Computed values

Within r2SCAN, BaCu8Si4 (space group #140) is found to have a bulk modulus of 123 GPa.